DFT results

HSE gives Ge7Se (P2/m) a net magnetization of 0.00 μB per atom. GGA-PBEsol gives Y2Sc4SiS5 (C2/m) a net magnetization of 0.00 μB per atom. r2SCAN+rVV10 predicts that SiO(SeO3) (Pnma) has a net magnetization of 0.00 μB per atom. r2SCAN+rVV10 gives Y4Se3S (Cmmm) a net magnetization of 0.00 μB per atom. r2SCAN+rVV10 gives Li2Nb2Rh2TlIn (P-4m2) a net magnetization of 0.00 μB per atom. HSE06+D3 gives Na4CaBi2 (P2_1/m) a net magnetization of 0.00 μB per atom. r2SCAN+rVV10 predicts that Ca3PbTe4 (Pm-3m) has a net magnetization of 0.00 μB per atom. r²SCAN gives Hf2ZrN (Cmmm) a net magnetization of 0.00 μB per atom. r2SCAN+rVV10 predicts that Be2MnTe3 (Imm2) has a net magnetization of 0.00 μB per atom. r²SCAN predicts that CuGeSiBAs4 (I-4) has a net magnetization of 0.00 μB per atom. r²SCAN gives PaNbO5 (C2/m) a net magnetization of 0.00 μB per atom. GGA-PBEsol predicts that LuCu6Ta7O22 (C2) has a net magnetization of 0.00 μB per atom. r²SCAN predicts that ZnBe2Se3 (Imm2) has a net magnetization of 0.00 μB per atom. r²SCAN gives LiMo3N4 (P6_3/mmc) a net magnetization of 0.00 μB per atom. r2SCAN+rVV10 predicts that YPdGeSi (Cmcm) has a net magnetization of 0.00 μB per atom. r2SCAN+rVV10 predicts that PoTe (P3221) has a net magnetization of 0.00 μB per atom. r²SCAN predicts that Zr3Mo3SiC5 (R3m) has a net magnetization of 0.00 μB per atom. r2SCAN+rVV10 predicts that CaGa2As2 (R-3m) has a net magnetization of 0.00 μB per atom. r2SCAN+rVV10 gives CdZn2As2 (P4_2/nmc) a net magnetization of 0.00 μB per atom. r²SCAN predicts that NdNiGe2 (Cmcm) (remark: 4f moments left out) has a net magnetization of 0.00 μB per atom. r²SCAN gives Cs2RbCa2VMo2O12 (Cc) a net magnetization of 0.00 μB per atom. r²SCAN predicts that Re4Os4Ge13 (C2/c) has a net magnetization of 0.00 μB per atom. r²SCAN predicts that beta-GaS (P6_3/mmc) has a net magnetization of 0.00 μB per atom. r2SCAN+U predicts that V2P2O7 (C2/m) has a net magnetization of 0.00 μB per atom. r²SCAN predicts that RhPd2Sn4 (R-3m) has a net magnetization of 0.00 μB per atom. r²SCAN predicts that CdRh2Se4 (Fd-3m) has a net magnetization of 0.00 μB per atom. r²SCAN gives ReIr (Pmma) a net magnetization of 0.00 μB per atom. r²SCAN gives LaAl3N4 (P3121) a net magnetization of 0.00 μB per atom. r²SCAN predicts that YInSiO4 (Pnma) has a net magnetization of 0.00 μB per atom. r2SCAN+rVV10 gives SrSc2Se4 (P2/m) a net magnetization of 0.00 μB per atom. HSEsol gives CuTiO3 (P-1) a net magnetization of 0.00 μB per atom. r²SCAN predicts that MgTa3N4 (P6_3/mmc) has a net magnetization of 0.00 μB per atom.